crystal, system, theory, remark, "minimum H-bond length, surface O-H···O (H···acceptor distance) [angstrom]", maximum change in O–H bond length upon adsorption [angstrom]
BuOH adsorbed on amorphous SiO2 with 2.1 OSiMe3 and 2.1 OH per nm², "non-dissociative adsorption, θ = 0.69 nm⁻²", r²SCAN+rVV10, "distant slab atoms move, so it may depend on the cell's size; one small patch, and a learned potential made the glass; the surface is metastable, as it has a lower form", 1.63, 0.013